According to HSE, the Li$_{\mathrm{Al}}$–Zn$_{\mathrm{Al}}$ pair in AlN (aluminum nitride) (charge -1, spin 1, about Cs symmetry, nucleus: Al with 4 N at 1.87 to 1.91 Å, 1.91 Å from the atom with the most spin) (remark: the isotropic part lacks core polarization) has a smallest-magnitude principal component of A(²⁷Al) of -10.9 MHz, a principal ²⁷Al hyperfine coupling of second-largest magnitude of -12.8 MHz and a largest-magnitude principal component of A(²⁷Al) of -13.0 MHz.